Compound  Space group  System  Functional  Remark  Result
amorphous gallium zinc oxide with an atomic Ga:Zn ratio of 1:1  -  O atom (bonded to 1 Ga and 2 Zn; 2.96 Å from the defect) at an O vacancy (charge 0; the missing O was bonded to 2 Ga and 2 Zn; nearest metals Zn at 1.7 Å, Ga at 1.8 Å, Ga at 1.8 Å, Zn at 2.6 Å and Zn at 3.1 Å)  LAK on r2SCAN geometries  such values missed their lab check; a learned potential made the glass  quadrupole coupling C_Q of ¹⁷O 5.61 MHz
splitting of surface-bound Ta(NH3)Cl4 into surface-bound TaCl4 and NH3 on the nitrogen-terminated (10-11) face of the epsilon phase of TaN  -  -  harmonic transition-state theory on r2SCAN+rVV10//rev-vdW-DF2  the same calculation in rev-vdW-DF2 missed its lab check on barriers  log10 of the forward rate constant in s⁻¹ (200 °C) 2.2; log10 of the forward rate constant in s⁻¹ (300 °C) 4.2; log10 of the forward rate constant in s⁻¹ (400 °C) 5.6; log10 of the backward rate constant in s⁻¹ (300 °C, per site at unit coverages) -4.8
isolated Mo adatom on W(110) whose top layer contains Ta at a fraction of 1/4  -  -  r2SCAN+rVV10  this method missed its lab check on metal adatoms; the added element's arrangement is assumed  adsorption energy from the free atom (negative if bound) -5.297 eV
β-Si3N4(0001) with 6.0 OH and 6.0 NH per nm², carrying the product of O-H* + MoCl5 → O-MoCl4* + HCl  -  reaction MoCl4* + H2 → MoHCl3* + HCl, 1.50 nm² cell  r2SCAN+rVV10  not checked against measurements; the precursor's own reaction is doubtful; the slab has a lower form  activation barrier (from the adsorbed state) 0.97 eV; transition-state energy (relative to the separated reactants) 0.95 eV; reaction energy (from the separated reactants to the adsorbed products) 0.62 eV; reaction energy (from the separated reactants to the separated products) 0.99 eV; desorption energy of the gaseous product 0.37 eV
Ir(acac)3 adsorbed on Ir(211)  -  acac: acetylacetonate  rev-vdW-DF2  this method missed its lab check on binding energies  harmonic free energy of adsorption at 10 Pa (200 °C) -1.53 eV; harmonic free energy of adsorption at 10 Pa (300 °C) -1.17 eV; harmonic free energy of adsorption at 10 Pa (400 °C) -0.81 eV
orthorhombic NiSi  Pnma  fluorine interstitial defect (F_i)  r2SCAN + defect scattering theory  not checked against measurements; a host atom left its site as it relaxed  residual resistivity in the dilute limit (averaged over directions) 18.7 μΩ cm per at.%; residual resistivity in the dilute limit (along a) 14.4 μΩ cm per at.%; residual resistivity in the dilute limit (along b) 20.0 μΩ cm per at.%; residual resistivity in the dilute limit (along c) 21.7 μΩ cm per at.%
gaseous SiMe3(NiPr2)⁺  -  doublet, cation of: (diisopropylamino)trimethylsilane  ωB97X-D3(BJ)  -  zero-point energy 8.416 eV
neutral Na atom interacting with a neutral Rb atom in vacuum  -  lowest electronic state found, relative to the separate atoms  scalar-relativistic r2SCAN  not checked against measurements  interaction energy (0.2 Å apart) 7809.9 eV; interaction energy (0.25 Å apart) 4907.6 eV; interaction energy (0.3 Å apart) 3215.2 eV; interaction energy (0.35 Å apart) 2190.2 eV; interaction energy (0.4 Å apart) 1551.0 eV; interaction energy (0.45 Å apart) 1138.3 eV